Calculated properties

* ilmenite magnesium titanate, -1.5% axial strain in the [0001] direction: vdW-DF-cx strain energy 1.624 meV/atom, applied uniaxial stress (σ > 0 for tension) -3.325 GPa
* zinc peroxide (ZnO2) (space group Pa-3), ε_biax = +1% in the (110) plane, all other strains zero: PBEsol strain energy 2.117 meV/atom, ⟨σ_∥⟩ (tension positive) 3.446 GPa
* ZrSHCl (space group R3m), +1.2% axial strain in the [1-100] direction: r2SCAN+D3(BJ) strain energy 1.226 meV/atom, applied uniaxial stress (σ > 0 for tension) 1.918 GPa
* SrCaHf2N4 (space group P4mm), (001) biaxial strain, ε = +1.6%: r2SCAN strain energy 5.525 meV/atom, ⟨σ_∥⟩ (tension positive) 3.380 GPa
* Ga4SiO8 (space group C2/m), (001) biaxial strain, ε = +3%: PBEsol strain energy 19.21 meV/atom, ⟨σ_∥⟩ (tension positive) 9.565 GPa
* ZrRu2Sn (space group Fm-3m), ε_biax = +1% in the (001) plane, all other strains zero: HSE06 strain energy 5.202 meV/atom, ⟨σ_∥⟩ (tension positive) 4.953 GPa
* Li2BaTiO4 (space group I-42m), +1.5% axial strain in the [001] direction: PET-OMAD-S (machine-learned potential) strain energy 0.609 meV/atom, applied uniaxial stress (σ > 0 for tension) 1.008 GPa
* Sn2Ge2Se3Te (space group Pm), +4.5% axial strain in the [010] direction: rVV10 strain energy 6.514 meV/atom, applied uniaxial stress (σ > 0 for tension) 1.619 GPa
* Sn2S3Se (space group Ima2), (001) biaxial strain, ε = -2%: PBEsol strain energy 5.338 meV/atom, ⟨σ_∥⟩ (tension positive) -1.824 GPa
* LiRhF4 (space group Cmmm), -1.2% axial strain in the [010] direction: r2SCAN strain energy 0.279 meV/atom, applied uniaxial stress (σ > 0 for tension) -0.688 GPa
* BaSiN2 (space group I-42d), (110) biaxial strain, ε = +0.8%: PBEsol strain energy 0.793 meV/atom, ⟨σ_∥⟩ (tension positive) 1.107 GPa
* CsCo2P2 (space group I4/mmm), -1.6% uniaxial strain along [001]: PET-OMat-S (machine-learned potential) strain energy 0.880 meV/atom, applied uniaxial stress (σ > 0 for tension) -0.858 GPa
* KCuO (space group I4/mmm), (001) biaxial strain, ε = -3%: r2SCAN+D3(BJ) strain energy 10.23 meV/atom, ⟨σ_∥⟩ (tension positive) -3.028 GPa
* CoBi2O6 (space group P-31m), +2.4% axial strain in the [0001] direction: SevenNet-l3i5 (machine-learned potential) strain energy 1.771 meV/atom, applied uniaxial stress (σ > 0 for tension) 1.755 GPa
* L12-ordered Au3Cu, (110) biaxial strain, ε = -1%: mBEEF strain energy 1.643 meV/atom, ⟨σ_∥⟩ (tension positive) -1.511 GPa
* Ga2Al3As3Sb2 (space group Imm2), (001) biaxial strain, ε = +1.5%: PBEsol strain energy 3.264 meV/atom, ⟨σ_∥⟩ (tension positive) 1.362 GPa
* magnesium boron nitride (Mg3BN3) (space group P4/mmm), -1.2% axial strain in the [110] direction: r2SCAN strain energy 0.800 meV/atom, applied uniaxial stress (σ > 0 for tension) -1.917 GPa
* ZnAlAsS (space group R3m), (0001) biaxial strain, ε = -3.6%: r2SCAN strain energy 30.45 meV/atom, ⟨σ_∥⟩ (tension positive) -6.573 GPa
* delafossite silver indium oxide, (11-20) biaxial strain, ε = -1.6%: PBEsol+D3(BJ) strain energy 6.090 meV/atom, ⟨σ_∥⟩ (tension positive) -4.242 GPa
* Ba2LuPO6 (space group Fm-3m), +1.6% biaxial strain in the (001) plane, other dimensions held: r2SCAN+rVV10+SOC strain energy 7.878 meV/atom, ⟨σ_∥⟩ (tension positive) 6.051 GPa
* chalcopyrite ZnSiSb2, ε_biax = +1% in the (100) plane, all other strains zero: PBEsol strain energy 2.110 meV/atom, ⟨σ_∥⟩ (tension positive) 1.222 GPa
* A15 V3Au, (001) biaxial strain, ε = -2.4%: OFR2 strain energy 23.61 meV/atom, ⟨σ_∥⟩ (tension positive) -11.58 GPa
* Ge2SiC (space group Pmm2), ε_biax = +3% in the (001) plane, all other strains zero: PBEsol (remark: doubtful: the k-mesh, or the interpolation on it, may be too coarse) strain energy 20.63 meV/atom, ⟨σ_∥⟩ (tension positive) 6.640 GPa
* Ca3ZnO4 (space group Cmmm), -2.4% axial strain in the [001] direction: PBEsol strain energy 3.645 meV/atom, applied uniaxial stress (σ > 0 for tension) -3.996 GPa